Calculated properties

As measured, the (110) surface of InP (F-43m) has an electron affinity of 4.38 eV (single crystal, (110) face, photoelectric threshold minus gap). HSEsol predicts that the zinc-blende InP(110) surface (thickness t = 8.4 Å) has an electron affinity χ of 3.81 eV.
DFT-PBE predicts that the InGa2P2As(100) surface (space group Imm2) (thickness t = 4.0 Å) has an electron affinity χ of 3.60 eV.